Computed values

Crystal	System	Theory	Remark	Log10 of the backward rate constant in s⁻¹ (300 °C, per site at unit coverages)
reaction HBr* → Br* + H* on Si-terminated C54-TiSi2(111) precovered with 8.8 Br per nm²	simulation cell of 1.36 nm² in the surface plane	harmonic transition-state theory on r2SCAN+rVV10//rev-vdW-DF2	the same calculation in rev-vdW-DF2 missed its lab check on clean surfaces' barriers; the surface itself rearranges; the layer has a lower arrangement that the search missed; the layer rearranges into a higher form than its reference, and a lower one may exist; the search may have missed a lower arrangement of the layer; may include a further rebuilding of the surface; the layer is metastable	-4.6
the reaction CH3C* → CH2C* + H* on Si-terminated tetragonal WSi2(112)	-	harmonic transition-state theory on RPBE//rev-vdW-DF2	the surface itself rearranges	4.5
breakdown of Al(CH3)Br2 already adsorbed on molybdenum (110) into AlBr2* and CH3*	-	harmonic transition-state theory on r2SCAN+rVV10//rev-vdW-DF2	the same calculation in rev-vdW-DF2 missed its lab check on barriers; a lower path, on which other bonds change too, may exist; only an estimate, as no saddle converged; a reactant or product has no intact minimum	-11.6
surface step Ir(CH2CHCH2)(CO)3* + O* → Ir(CH2CCH2)(CO)3* + OH* on the (111) face of iridium	-	harmonic transition-state theory on optB88-vdW//rev-vdW-DF2	the same calculation in rev-vdW-DF2 missed its lab check on barriers; the barrier may be far too high, as the path may not begin at the reactant's lowest pose	-0.3
the reaction Si3H8* + I* → SiH3SiH2SiH2* + HI* on Si-terminated TaSi2(10-12)	-	harmonic transition-state theory on optB88-vdW//rev-vdW-DF2	the same calculation in rev-vdW-DF2 missed its lab check on barriers; only an estimate, as no saddle converged	8.7
the reaction O2* → 2 O* on Rh(211) precovered with 16.9 O per nm²	1.07 nm² cell	harmonic transition-state theory on optB88-vdW//rev-vdW-DF2	the same calculation in rev-vdW-DF2 missed its lab check on clean surfaces' barriers; the surface itself rearranges; an adsorbed state may be short-lived; the layer has a lower arrangement that the search missed; may include a further rebuilding of the surface; the layer is metastable; the products may have a lower form, or attract	8.6
breakdown of SiH2OH already adsorbed on ruthenium (10-15) into SiH2* and OH*	-	harmonic transition-state theory on r2SCAN+rVV10//rev-vdW-DF2	the same calculation in rev-vdW-DF2 missed its lab check on barriers; the barrier may be far too high, as the path may not begin at the reactant's lowest pose	2.5
reaction (Cp)* → cyclo[CCHCHCHCH]* + H* on Si-terminated tetragonal MoSi2(112)	-	harmonic transition-state theory on r2SCAN+rVV10//rev-vdW-DF2	the same calculation in rev-vdW-DF2 missed its lab check on barriers	-1.2